Calculated properties

According to LDA on r²SCAN+rVV10 geometries, free-standing HfO₂(111) (rhombohedral R3 parent phase, thickness of 5 cation layers) (indexed on a 5.1 × 5.1 × 5.1 Å cell, with 1 HF taken up on each face per 44 Å² cell, faces named by its polarization as cut) (remark: not checked against measurements; the film left that phase as it relaxed, and what it became depends on the search; sensitive to the arrangement of H) has a vacuum level offset ΔE_vac (positive polar face minus negative polar face) of 0.00 eV. According to r²SCAN+rVV10, the reaction Br(g) → Br(surface) on initially clean GaAs(110) after adsorption of 11.8 Br atoms per nm² (1.35 nm² cell) (remark: this method missed its lab check on metals; a rebuilt layer, which a real surface needn't reach) has a mean reaction energy between zero coverage and this coverage of -2.56 eV. At the one-shot HSE06 on r²SCAN+rVV10 orbitals and geometries level, a free-standing rutile (P42/mnm) TiO₂(110) slab with 6 cation layers (2×1 cell, bare, doped with 2 Sm for Ti and 1 O vacancy per 38 Å² cell, dopants in the outermost cation layer) (remark: not checked against measurements; includes a lasting rearrangement of the host) shows a solution energy (taking up bixbyite Sm2O3 and giving off rutile TiO2) of 0.269 eV per Sm. At the RPBE + harmonic transition-state theory on rescaled rev-vdW-DF2 geometries and vibrations level, N migration (inward) at ZrSi₂(021) (Si termination) (axes c < a < b, the most weakly bound atom of an adsorbed layer of 9.8 N atoms/nm² (6 per cell), with the others left on the surface, from its most stable site on the surface to that up to 2.58 Å deep) (remark: not checked against measurements; the layer reconstructs the surface, and other reconstructions may be lower) shows a log10 k (k in s⁻¹) at 200 °C of 7.5, a log10 k (k in s⁻¹) at 300 °C of 8.5 and a log10 k (k in s⁻¹) at 400 °C of 9.1. At the ωB97M-V/C-PCM//B3LYP-D4 level, the aqueous-phase reaction between Br₂ and Si(OH)₂(SiH₃)₂ forming SiBr(OH)₂(SiH₃) and SiH₃Br (undissociated molecules at 1 mol/L in pure water, no explicit solvent) (remark: checked against only a few measurements) shows a change in Gibbs energy on reaction at 25 °C of -307.1 kJ mol⁻¹. According to HSE06 on r²SCAN geometries, an O atom (bonded to 3 In and 1 Zn; to 3 In without the defect; 3.10 Å from the defect) at interstitial H (charge -1; as a hydroxyl; nearest metals Zn at 2.5 Å, Zn at 2.6 Å, In at 2.8 Å, Ga at 3.0 Å and In at 3.2 Å) in a-InGaZnO (In:Ga:Zn = 2:1:3) (remark: such values missed their lab check; a learned potential made the glass; it may ionize in a larger cell; metals trap two of the electrons, and in HSE06 such forms are almost never as stable as charge +1; includes a lasting rearrangement of the glass; the sign means little, as η is near 1) has a C_Q (e²qQ/h) of ¹⁷O of 2.35 MHz. According to ωB97M-V/SMD//B3LYP-D4, the aqueous cleavage of the Si-Si bond of SiH(NH2)2-SiH3 (a cluster model of silicon-rich nitride) by F⁻ (3 further explicit waters, etchant at 1 mol/L, associative path) (remark: this method missed its lab check) has a G(product complex) − G(separated reactants) at 25 °C of -81.8 kJ mol⁻¹. At the r²SCAN+rVV10 on rescaled rev-vdW-DF2 geometries level, subsurface chlorine occupying an interstitial position in Al-terminated Al₃Ti(110) (1.4 Cl atoms/nm², most stable site 2.15 to 5 Å deep) (remark: the same calculation in rev-vdW-DF2 missed its lab check on pure metals; metastable, as a structure with a displaced host atom lies over 1 eV lower) shows an absorption energy of chlorine with respect to gaseous HCl minus half a molecule of H₂ (negative values are exothermic) of 4.58 eV and an energy difference ΔE with respect to Cl at the surface adsorption site of 5.97 eV. At the DFT-r2SCAN level, O diffusion along the symmetrical [11̄0] tilt boundary (Σ = 3, (112) boundary plane) in body-centred cubic Ta (remark: this method missed its lab check) shows an energy of O in the substitutional position above its ground-state configuration there of 2.26 eV and an interstitial O energy relative to the most stable O site there of 0.00 eV. According to ωB97M-V//r²SCAN+rVV10, the reaction O-H* + SiH2Cl2 → O-SiH2Cl* + HCl (first ligand exchange) on Ge(100)-(2×1), OH + H on every dimer, non-alternating (all OH on the same side of the dimer row) (1.28 nm² cell) (remark: r2SCAN+rVV10 missed its lab check on barriers) has a forward reaction barrier from the adsorbed state of 0.20 eV, a transition-state energy relative to the separated reactants of -0.36 eV, an activation energy of the reverse reaction starting from the adsorbed products of 0.45 eV and an effective energy barrier including the desorption step (largest climb from any state to any later state) of 0.44 eV. According to DFT-HSE06, the W_Hf–V_O pair in HfZrO₄ [No. 7] (polar orthorhombic phase, Hf and Zr in alternate (001) planes, charge 0, spin 1, on the O site with 2 Hf and 2 Zr at a mean 2.19 Å, about C1 symmetry, nucleus: Zr with 7 O at 2.04 to 2.29 Å, 3.46 Å from the atom with the most spin) (remark: hardly checked against measurements for such a metal; the isotropic part is numerically unsure by about 3 MHz; the isotropic part lacks core polarization) has an A(⁹¹Zr) principal value (smallest in magnitude) of -4.96 MHz, an A(⁹¹Zr) principal value (middle in magnitude) of -5.56 MHz and a zirconium-91 principal hyperfine coupling (largest in magnitude) of -6.27 MHz. According to HSE06 + a hydrogenic model with r²SCAN's band mass, the point defect Gd_Mg in MgZn₃Se₄ [No. 215] (an ordered alloy) (remark: the host's gap may be too narrow; this method missed its lab check; 4f levels left out) has a (+/0) thermodynamic transition level above the valence band edge of 2.61 eV and a (+/0) thermodynamic transition level below the conduction band edge of 0.03 eV. At the transition-state theory on r²SCAN+rVV10 level, a single Ge adatom on TiN(111), with a full layer of NH in the places of the next N (remark: this method missed its lab check on barriers; an idealized termination) shows a single-path hopping rate in the most favourable direction at 25 °C of 120 s⁻¹, a single-path hopping rate in the most favourable direction at 100 °C of 16000 s⁻¹, a single-path hopping rate in the most favourable direction at 250 °C of 4.3e+06 s⁻¹ and a single-path hopping rate in the most favourable direction at 400 °C of 9.5e+07 s⁻¹. According to DFT-r2SCAN, brittle cleavage along a (0001) sheet of Cu solutes occupying Ru lattice sites in Ru [No. 194] (15.79 Cu per nm² or 1 per primitive cell of the plane, neutral cell, cut between atomic planes 2.13 Å apart) has a rigid decohesion energy at an opening of 0.25 Å of 0.304 J m⁻², a rigid decohesion energy at an opening of 0.45 Å of 0.785 J m⁻², a rigid decohesion energy at an opening of 0.53 Å of 0.994 J m⁻², a rigid decohesion energy at an opening of 0.65 Å of 1.307 J m⁻², a rigid decohesion energy at an opening of 0.9 Å of 1.908 J m⁻² and a rigid decohesion energy at an opening of 1.4 Å of 2.790 J m⁻². At the r²SCAN+rVV10 level, the band of the O-H stretch of weakly hydrogen-bonded OH bonded to Si (the higher in wavenumber of 2 such; 2 modes per cell) at the reacting site before the step O-H* + SiMe2(NMe2)2 → O-SiMe2(NMe2)* + HNMe2 on OH-terminated α-cristobalite SiO₂(101) with 4.9 single Si-OH groups per nm² (1.6 nm² cell) (remark: not checked against measurements) shows an IR intensity per cell from the dynamic dipole normal to the surface of 8.4 km/mol. At the level of a mean-field microkinetic model on RPBE//rev-vdW-DF2 (worse than guessing on published processes), thermal ALD of iridium on the Ir(100) surface from sequential doses of (methylcyclopentadienyl)(1,3-cyclohexadiene)iridium(I) and HCOOH (doses: 10 Pa for 2 s then 100 Pa for 10 s, with 5 s purges, chd: 1,3-cyclohexadiene) (remark: this model missed its lab check; the precursor already loosens a ligand as it lands; the model has no sink for the precursor's carbon, so any that stays limits growth; no growth of Ir, with solid C favoured; that may be false, as this functional puts deposition too far uphill; a gap in growth may be false, as a full layer can jam in the model) shows a net Ir atom uptake per ALD cycle at 400 °C of 0.00 atoms/nm². At the r²SCAN on HSE06 geometries level, the point defect Co_Sn in rutile SnO₂ (charge -1, spin 2, about D2h symmetry, nucleus: Sn with 6 O at 2.06 to 2.07 Å, 5.86 Å from the atom with the most spin, mean of 4 alike) shows an integrated spin magnetization in the atom's Voronoi volume of 0.000 electrons. According to r²SCAN on HSE06 geometries, vanadium incorporated on the Ga sublattice in monoclinic Ga₂O₃ (charge +1, spin 1/2, on the Ga site with 6 O at a mean 2.00 Å, about Cs symmetry, nucleus: V with 6 O at 1.87 to 2.07 Å, part of the defect and with the most spin) has an integrated spin magnetization in the atom's Voronoi volume of 0.990 electrons. At the harmonic transition-state theory on optB88-vdW//rev-vdW-DF2 level, RhCl(CO)₂* → RhCl(CO)* + CO* on C₂H₅/Rh(111) (C₂H₅ precoverage = 5.0 nm⁻²) (1.01 nm² cell) (remark: the same calculation in rev-vdW-DF2 missed its lab check on clean surfaces' barriers; the layer rearranges into a higher form than its reference, and a lower one may exist; the saddle has no imaginary mode on a rigid slab; may be too fast, as any rise to the separated fragments isn't counted) shows a log10 k_fwd (s⁻¹) at 200 °C of 11.9, a log10 k_fwd (s⁻¹) at 300 °C of 12.0 and a log10 k_fwd (s⁻¹) at 400 °C of 12.0. At the HSE06 at r²SCAN's lattice level, the N_P–V_P pair in cubic GaP (charge -1, C1 symmetry) shows a N–Ga separation averaged over 4 neighbours of the defect's nitrogen atom (64-site supercell, single-k-point sampling) of 2.048 Å. At the DFT-r2SCAN level, heavily doped InSb (F-43m) with 3.12% substitution of In by Zn ([Zn] = 4.5×10²⁰ cm⁻³) (periodic array of neutral dopants, at the undoped r2SCAN+rVV10 lattice) (remark: not checked against measurements) shows a spin-orbit correction to the Fermi level's depth below the valence band maximum of the undoped host with rigid bands at the same hole density of 0.161 eV. At the DFT-r2SCAN level, Cd diffusing by the vacancy mechanism in MoP [No. 187] (on P's site, paired with a vacancy of P) (remark: not checked against measurements) shows a solute–vacancy binding energy (positive = attractive) of 0.07 eV. At the r²SCAN-D4//ωB97X-D3(BJ) level, the gas-phase reaction of the precursor Rh(hfac)(CO)₂ with the co-reactant NH₃, giving RhH(hfac)(NH₂)(CO)₂ by oxidative addition (hfac: hexafluoroacetylacetonate) (remark: the same calculation in ωB97M-V missed its lab check on activation energies) shows an enthalpic barrier at 298 K from infinitely separated reactants along the singlet reaction path of 139.6 kJ mol⁻¹. At the HSEsol level, the F_O–Zn_Al pair in alpha-Al₂O₃ (in its lowest form at each charge) (remark: not checked against measurements) shows a lowest eigenvalue of the elastic dipole tensor in charge state -2, with the Fermi level at the VBM (positive for lattice expansion) of 4.8 eV, a P_2 (principal elastic dipole components ordered P_1 ≤ P_2 ≤ P_3, positive = expansive), q = -2, E_F = E_VBM of 24.1 eV and a largest principal value of the elastic dipole tensor in charge state -2 with the Fermi level at the VBM (positive for lattice expansion) of 28.6 eV. According to rev-vdW-DF2, the transition state for F diffusion into the Si-terminated tetragonal MoSi₂(112) surface (the most weakly bound atom of an adsorbed layer of 4.8 F atoms/nm² (4 per cell), with the others left on the surface, between its most stable site up to 2.15 Å deep and that 2.15 to 4.3 Å deep) has a smaller of the two fluorine normal-mode frequencies transverse to the reaction path with the host immobilized of 333 cm^-1 and a F vibrational frequency (higher of two transverse modes, frozen lattice) of 585 cm^-1. According to DFT-r2SCAN, an O atom (bonded to 2 In and 2 Zn; 3.66 Å from the defect) at an O vacancy holding two H (charge 0; as one H on metal and a hydroxyl; the missing O was bonded to 2 In and 1 Ga; nearest metals Ga at 1.9 Å, In at 2.3 Å, In at 2.5 Å, Zn at 3.2 Å and Zn at 3.8 Å) in amorphous In-Ga-Zn oxide (In:Ga:Zn = 5:1:6) (remark: not checked against measurements; a learned potential made the glass; it may ionize in a larger cell; with the core hole its sign may differ) has an initial-state O 1s core-level binding energy shift relative to the O average in the defect-free film of 0.11 eV and an O 1s binding energy shift in the initial-state approximation, relative to the same atom without the defect of -0.06 eV. At the LAK on r²SCAN geometries level, Cl_O-doped MgZnO₂ (Pmc21) at 6.25% site fraction, 2.6×10²¹ Cl/cm³ (ordered alloy, periodic array of neutral dopants, site beside 2 Mg and 2 Zn, at the undoped r2SCAN lattice, site symmetry m, no spin-orbit coupling) (remark: not checked against measurements; another form is close in energy, and other methods may prefer it) shows an energy shift upon doping of the lowest component of the split valence band maximum of -0.465 eV, a VBM spectral weight (lowest split component) of 13 %, a ΔE on doping of the 2nd-lowest split VBM level of -0.064 eV and a share of the valence-band-edge spectral weight in the second-lowest split level of 75 %. According to r²SCAN+rVV10, rock salt GaN with Li on 4.17% of the cation sites and Ta on 4.17% of the cation sites (stress-free, one quasi-random Ga44Li2Ta2N48 cell) has an effective number of nearest neighbors of Ga of 5.9, an average bond length l_av of Ga of 2.102 Å, an effective number of nearest neighbors of Ta of 5.7, an average bond length l_av of Ta of 2.083 Å, an effective number of nearest neighbors of Li of 5.9 and an average bond length l_av of Li of 2.216 Å. At the harmonic transition-state theory on rev-vdW-DF2 level, the reaction NH3* + F* → NH2* + HF* on Co/Si-terminated CoSi2(110) (remark: this method missed its lab check on barriers) shows a log10 of the forward reaction rate per site in s⁻¹ at unit coverages and 200 °C of -1.6, a log10 of the forward reaction rate per site in s⁻¹ at unit coverages and 300 °C of 0.9, a log10 of the forward reaction rate per site in s⁻¹ at unit coverages and 400 °C of 2.7 and a log10 of the site-normalized backward rate constant in s⁻¹ at unit coverages, 300 °C of 8.0. According to RPBE on r²SCAN geometries, In migration by the vacancy mechanism in NbC [Fm-3m] (on Nb's site, paired with a vacancy of Nb) (remark: not checked against measurements; the ideal crystal is unstable in this method) has a solute–vacancy binding energy (positive = attractive) of -0.13 eV. At the harmonic transition-state theory on rev-vdW-DF2 level, the reaction SiCl* → Cl* + Si* on Si-terminated tetragonal WSi2(112) precovered with 14.5 Si per nm² (1.24 nm² cell) (remark: this method missed its lab check on clean surfaces' barriers; the surface itself rearranges; the search may have missed a lower arrangement of the layer) shows a log10 of the site-normalized backward rate constant in s⁻¹ at unit coverages, 300 °C of 3.1. According to binary-encounter-Bethe (BEB) theory on Hartree-Fock orbitals with an ωB97M-V threshold, gaseous La(NCO)3 (name: tris(isocyanato)lanthanum) (remark: not checked against measurements) has a 12 eV total electron ionisation (EI) cross-section of 0.298 Å², a 15 eV total electron ionisation (EI) cross-section of 1.69 Å², a 20 eV total electron ionisation (EI) cross-section of 4.39 Å², a 30 eV total electron ionisation (EI) cross-section of 9.40 Å², a 50 eV total electron ionisation (EI) cross-section of 14.5 Å² and a 70 eV total electron ionisation (EI) cross-section of 16.2 Å².